First-principles data

| Crystal | Space group | System | Method | Remark | Result |
|---|---|---|---|---|---|
| RbBSe3 | P21/c | N on Se's site, site 4e at 0.04 0.69 0.86 | r²SCAN+rVV10 with HSE06 band edges | - | E_ZPL (electron capture, initial charge 0) 1.68 eV; lattice relaxation energy for electron capture by the 0 charge state 0.47 eV; average phonon energy for electron capture in charge state 0 62 meV; classical barrier for nonradiative electron capture in the 0 charge state 0.79 eV; luminescence band maximum for radiative capture of an electron by the defect with charge 0 1.21 eV; FWHM at room temperature of the luminescence from electron capture by a centre of charge 0 0.44 eV |
| h-boron nitride | P6₃/mmc, no. 194 | (Al_B–Al_B) defect complex | HSE06 | Al_B–Al_B(0) has rearranged away from the named sites | total spin moment for q = 0 0 μ_B |
| TaRuS₄ | Amm2, no. 38 | - | r²SCAN+rVV10 | - | layer thickness d (between outermost atomic centres) 3.13 Å; center-to-center distance between adjacent layers in the bulk 6.13 Å; minimum interatomic separation between neighbouring layers 3.51 Å |
| cobalt(II) orthovanadate (110) | Cmc2₁, no. 36 | outermost layer O, subsurface half a layer of O and CoVO | r²SCAN+U | - | surface energy σ 0.90 J/m2 |
| C5H6O6U | P21/c | (10-1) surface, ending in half a plane of O over H (out of HCO2), O (out of UH2C3O2), half a plane of H, UH2C3O (out of UH2C3O2), CO, CO2 (out of HCO2), H, half a plane of O and H, from the bulk band edges | HSE06 | - | electron affinity χ 4.02 eV |
| NaNdS2 | R-3m | (0001) surface, ending in half a plane of Na over S | r²SCAN | 4f levels left out | direction-averaged surface stress (tensile positive) -0.6 N/m |
| zirconium tungstate | P2₁3, no. 198 | point defect Va_O, site 4a at 0.48 0.48 0.48, in the growth that favours it most | r²SCAN with HSE06 band edges | further charges may be stable | E_f(q = +2, E_F = E_VBM) -5.35 eV; E_f(q = +1, E_F = E_VBM) -2.04 eV; E_f(q = 0, E_F = E_VBM) 2.57 eV |
| Zr₂Si₀.₇₅Co₀.₂₅ | I4/mcm, no. 140 | random alloy | r²SCAN | - | average sphere-integrated spin moment magnitude per Co atom 1.04 μ_B |
| alpha-quartz SiO2 | P3221 | Zn on Si's site | r²SCAN with HSE06 band edges | further charges may be stable | no. of unpaired e⁻ (charge 0) 2; no. of unpaired e⁻ (charge -1) 1; no. of unpaired e⁻ (charge -2) 0.00 |
| TlRhF₆ | C2/m, no. 12 | - | r²SCAN+rVV10 | - | monolayer electron affinity 6.07 eV; layer thickness d (between outermost atomic centres) 2.57 Å; center-to-center distance between adjacent layers in the bulk 3.96 Å; minimum interatomic separation between neighbouring layers 2.72 Å |
| Gd0.75La1.25Sn2O7 | Fd-3m | random alloy | r²SCAN | - | E_form -2.81 eV per atom |
| double perovskite BaLaMn₂O₆ | - | - | r²SCAN | - | local magnetic moment on Mn 3.00 μ_B |
| AgPdRhO4 | Imma | (110) surface, ending in 2 O over PdRh, from the bulk band edges | HSE06 | - | electron affinity χ 5.10 eV |
| Sr₂PdAuIn₄ (001) | Amm2, no. 38 | outermost layer half a layer of Sr, subsurface 2 In and Au | r²SCAN | - | work function Φ 3.30 eV |
| beta-gallia | - | (Sn_Ga–Si_Ga) defect complex | r²SCAN | - | relative energy of the most stable configuration found at 4.47 Å separation (q = +2, closest pair set to zero) -0.05 eV |
| monoclinic hafnium dioxide | - | (Hᵢ–Hᵢ) defect complex | PBE0 | - | transition level ε(0/+2) measured from the VBM 3.84 eV; transition level ε(-2/0) measured from the VBM 5.01 eV |
| α-Al2O3 | R-3c | C on Al's site next to Ge on Al's site | PBE0 | C_Al–Ge_Al(-2) has rearranged away from the named sites; the host may rearrange around C_Al–Ge_Al(-2); C_Al–Ge_Al(-3) has rearranged away from the named sites; the host may rearrange around C_Al–Ge_Al(-3) | transition level ε(-3/-2) measured from the VBM 6.45 eV |
| Ca4InO5 | I4/m | (310) surface, ending in Ca4InO5 over Ca4InO5 | r²SCAN | - | In surface-atom displacement along the outward normal, referenced to the slab center 0.76 Å |
| tungstic oxide | P2₁/c, no. 14 | point defect Nb_W | r²SCAN with HSE06 band edges | - | no. of unpaired e⁻ (charge +2) 1; no. of unpaired e⁻ (charge +1) 0.00; no. of unpaired e⁻ (charge -1) 0.00 |
| LaCrGe3 | P63/mmc | (10-11) surface, ending in 2 Ge over Cr and, on the other side, ending in Ge over La | r²SCAN | - | average surface energy 1.07 J/m2; directionally averaged mean tensile surface stress f 1.0 N/m |
| BiSbS₃ | Pnma, no. 62 | neutral point defect Va_Sb, Sb-rich | r²SCAN+rVV10 | - | E_f (unrelaxed) 4.48 eV; total magnetic moment change ΔM 1 μ_B |
| monoclinic silicon monoarsenide | - | point defect S_As, site 4i at 0.04 0 0.32, in the growth that favours it most | r²SCAN+rVV10 with HSE06 band edges | - | E_f(q = +1, E_F = E_VBM) 0.40 eV; E_f(q = 0, E_F = E_VBM) 1.79 eV; E_f(q = -1, E_F = E_VBM) 2.46 eV |
| YP3O9 | P21/m | (10-1) surface, ending in 2 O over 2 O, from the bulk band edges | r²SCAN | - | electron affinity χ 2.12 eV |
| CsCl-type TbZn (110) | - | outermost layer TbZn, subsurface TbZn | r²SCAN | - | direction-averaged surface stress (tensile positive) 1.1 N/m |